Calculated properties

Within rev-vdW-DF2, PdAuCuZn in Pmmm is found to have a density of states within about 0.2 eV of the Fermi level of 0.199 states/eV per atom and a mean Fermi velocity of 6.952 10⁵ m/s.
Within rSCAN, InMg₂ in P-62m, #189 (remark: doubtful) is found to have a density of states within about 0.2 eV of the Fermi level of 0.287 states/eV per atom.
NaAuZn2Sn in I4mm (on the lattice of SrAuZn2Sn) was studied in PBEsol, where its density of states within about 0.2 eV of the Fermi level equals 0.393 states/eV per atom.
Ni₂ZnZr in P4/mmm, #123 (fixed MgZrNi₂ cell) was studied in WC, where its density of states within about 0.2 eV of the Fermi level equals 0.767 states/eV per atom and its mean Fermi velocity equals 3.393 10⁵ m/s.
Cr₂MoN₄V in P3m1, #156 (+2.4% biaxial strain in (0001), no Poisson relaxation) was studied in PBEsol, where its density of states within about 0.2 eV of the Fermi level equals 0.577 states/eV per atom, its energy relative to the unstrained cell equals 24.13 meV/atom and its mean in-plane stress, positive in tension equals 17.89 GPa.
Within PBEsol, Pt₇Zr in Fm-3m, #225 is found to have a density of states within about 0.2 eV of the Fermi level of 0.983 states/eV per atom, a shear modulus (Hill average) of 78.66 GPa, a Young's modulus (Hill average) of 214.7 GPa, an elastic constant C11 of 334.7 GPa, an elastic constant C12 of 228.6 GPa and an elastic constant C44 of 102.5 GPa.
Within HSE06, MoNiRu₂ in P-6m2, #187 (3 GPa) is found to have a density of states within about 0.2 eV of the Fermi level of 0.924 states/eV per atom and a mean Fermi velocity of 3.820 10⁵ m/s.
Within vdW-DF-C09, As₂AuBa₂Hg in P-6m2, #187 (remark: doubtful: it relaxed to a cell whose proportions differ from the given one's by over 8%) is found to have a density of states within about 0.2 eV of the Fermi level of 0.399 states/eV per atom.
Within WC, CaCu2Si2N in I4/mmm is found to have a density of states within about 0.2 eV of the Fermi level of 0.271 states/eV per atom.
Within LDA (VWN), PtTa₇ in I4/mmm, #139 is found to have a density of states within about 0.2 eV of the Fermi level of 0.698 states/eV per atom.
Within HSE03, Rh2Ni2Mg3In in Fmmm (-1.5% biaxial strain in the (100) plane) is found to have a density of states within about 0.2 eV of the Fermi level of 0.189 states/eV per atom, an energy relative to the unstrained cell of 4.273 meV/atom and a mean in-plane stress, positive in tension of -3.019 GPa.
CdO in Pm-3m was studied in HSE06, where its density of states within about 0.2 eV of the Fermi level equals 0.175 states/eV per atom and its mean Fermi velocity equals 1.414 10⁵ m/s.